Calculated properties

| formula | case | functional | remark | result |
|---|---|---|---|---|
| an extra O atom in amorphous WSi2 | in one cell, at the highest saddle of the easiest endless path, with nearby atoms Si 1.71, Si 1.97, W 2.24 Å away, without zero-point energy | PBEsol on rescaled r²SCAN geometries | not checked against measurements; the glass itself settled at a saddle, which makes this unsure; for H in metallic glasses such barriers are mostly above the measured ones; a learned potential made the glass | overall activation barrier per atom for permeation from triplet O2 in the gas phase -0.65 eV |
| one oxygen atom introduced into the amorphous Mo36Si18N46 structure | averaged over cells, excluding ZPE | RPBE on rescaled r²SCAN geometries | not checked against measurements; the glass itself settled at a saddle, which makes this unsure; for H in metallic glasses such barriers are mostly above the measured ones; a learned potential made the glass | overall activation barrier per atom for permeation from triplet O2 in the gas phase 0.09 eV |
| one carbon atom introduced into the amorphous TiN structure | single supercell, highest transition state along the optimal percolating route, d(N) = 1.44 Å, d(Ti) = 2.00, 2.08, 2.24, 2.26, 2.35 Å, no ZPE | RPBE on rescaled r²SCAN geometries | not checked against measurements; for H in metallic glasses such barriers are mostly above the measured ones; a learned potential made the glass | EP per atom, from diamond 3.05 eV |
| one nitrogen atom introduced into the amorphous Mo2C structure | averaged over cells, excluding ZPE | RPBE on rescaled r²SCAN geometries | not checked against measurements; a saddle's energy may be too low, if the glass itself settled; a cell of the glass isn't fully settled; the settled glass's own saddles weren't calculated, which makes the barrier unsure; for H in metallic glasses such barriers are mostly above the measured ones; a learned potential made the glass | activation energy for permeation per atom relative to N2 gas 1.59 eV |
| an extra Ar atom in amorphous Ti35Al15N50 | mean over cells, without zero-point energy | RPBE on rescaled r²SCAN geometries | not checked against measurements; a cell of the glass isn't fully settled; the settled glass's own saddles weren't calculated, which makes the barrier unsure; an unconverged hop may be higher; for H in metallic glasses such barriers are mostly above the measured ones; a learned potential made the glass | activation energy for argon permeation per atom, relative to the gas 7.46 eV |
| an extra F atom in amorphous Ta4N | in one cell, at the highest saddle of the easiest endless path, with nearby atoms Ta 2.15, Ta 2.17, Ta 2.23, Ta 2.30 Å away, without zero-point energy | RPBE on rescaled r²SCAN geometries | not checked against measurements; for H in metallic glasses such barriers are mostly above the measured ones; a learned potential made the glass | activation energy for permeation per atom relative to F2 gas -0.69 eV |
| one hydrogen atom introduced into the amorphous Ru80P20 structure | one simulation box, energy maximum along the lowest-barrier percolating route, surrounded by Ru at 1.69, 1.71 and 1.75 Å, before zero-point correction | PBEsol on rescaled r²SCAN geometries | the same calculation in r2SCAN missed its lab check on diffusion barriers; for H in metallic glasses such barriers are mostly above the measured ones; a learned potential made the glass | activation energy for permeation per atom relative to H2 gas 0.56 eV; Ea,diff 0.71 eV |